Simulation summary

Within HISS, (V_N + H) near the interface of GaN(11̄00) with overlying SiO₂ (0.5 angstroms inside the GaN from interface 1) (remark: one site in one model; the passivant doesn't stay bonded at the defect; includes a wider rearrangement of the stack; its depth differs with its charge; the same calculation in HSE06 missed its lab check) is found to have an E(+4/+2) − EV, with EV of GaN of 1.22 eV.
an N vacancy with added H near the interface of Si3N4 on the polar faces of GaN (5.1 Å into the amorphous Si3N4 from interface 1, the Ga face, (0001), of GaN against Si3N4) was studied in HSE (remark: one site in one model; the passivant doesn't stay bonded at the defect; includes a wider rearrangement of the stack; its rebonding leaves an atom further out short of a bond; its depth differs with its charge; this method missed its lab check), where its E(+2/+1) − EV, with EV of GaN equals 2.07 eV and its E(+1/0) − EV, with EV of GaN equals 2.95 eV.
Within TASK, Si on Ga's site with added H near the interface of Al2O3 on GaN(0001) (6.1 Å into the GaN from its (0001) gallium-face interface with Al₂O₃ (interface 1)) (remark: one site in one model; one charge is only metastable; the passivant doesn't stay bonded at the defect; the same calculation in HSE06 missed its lab check) is found to have an E(+2/+1) − EV, with EV of GaN of 3.15 eV.